low-density amorphous InGaZnO4 (5.24 g/cm³), O atom (bonded to 2 In and 1 Ga at 1.86 to 2.16 Å), non-defective cell, melt-quench realization 7
functional: r2SCAN with semicore states
remark: such values missed their lab check; a learned potential made the glass
¹⁷O quadrupolar coupling constant C_Q: 5.72 MHz